First-principles data

1. MoFe₂Al (I4/mmm, #139): DFT (r2SCAN) net spin moment 0.0 μB per atom
2. ytterbium (Fm-3m, #225): DFT (PBEsol) Hill-averaged shear modulus G_H 10.45 GPa, modulus of elasticity (Hill average) 26.05 GPa, C11 21.69 GPa, C12 14.82 GPa, C44 21.05 GPa [experiment: shear modulus 9.9 GPa (fcc), Young's modulus 23.9 GPa, C11 18.6 GPa (single crystal), C12 10.4 GPa (single crystal), C44 17.7 GPa (single crystal)]
3. TaAl (P4/mmm, #123), uniaxially strained by +2% along [001], zero transverse strain: DFT (PBE) softest optical mode frequency at q = 0 (negative if unstable) 195.5 cm-1
4. Hf₂ZrO₆ (I4/mmm, #139): revPBE calculated E_g (direct) 3.707 eV